DFT results

[hybrid DFT (HSE06)] BaZrNb2O8 (space group P-3m1), (10-10) surface, 5.1 Å film: theoretical smallest direct gap = 2.577 eV